Computed values

When TiOS (P2_1/m, monoclinic) is calculated with r2SCAN+rVV10, the size of the O NMR quadrupolar coupling CQ is 0.723 MHz, the highest ν_NQR(O) is 0.217 MHz, the Vzz(S) is 2.70 ×10²¹ V/m², the asymmetry parameter of the electric field gradient at S is 0.39, the size of the S NMR quadrupolar coupling CQ is 4.53 MHz and the highest ν_NQR(S) is 2.32 MHz.
When intermetallic CaMg2AgAu4 (R-3m, rhombohedral) is calculated with DFT-r2SCAN, the size of the Mg NMR quadrupolar coupling CQ is 7.56 MHz, the highest ν_NQR(Mg) is 2.27 MHz, the Vzz(Ag) is -1.28 ×10²¹ V/m² and the asymmetry parameter of the electric field gradient at Ag is 0.00.